Calculated properties

Crystal; Case; Method; Ca effective coordination number; Mean bond length around Ca [Å]; Hf effective coordination number; Mean bond length around Hf [Å]; Zr effective coordination number; Mean bond length around Zr [Å]
P21/c Hf0.5Zr0.5O2 with 3.12% of the cations replaced by Ca, charge-balanced by O vacancies at 1.56% site concentration; polar-phase (001) in-plane lattice, ε∥ = +2%, this phase in its lowest-energy epitaxial orientation, single quasirandom Zr16Hf15CaO63 supercell; r2SCAN+rVV10; 5.9; 2.269; 6.6; 2.122; 6.6; 2.137
polar orthorhombic (Pca21) Hf0.5Zr0.5O2 with Ca on 3.12% of the cation sites and compensating vacancies on 1.56% of the O sites; stress-free, one quasi-random Zr16Hf15CaO63 cell; r2SCAN+rVV10; 5.9; 2.298; 6.7; 2.129; 6.6; 2.143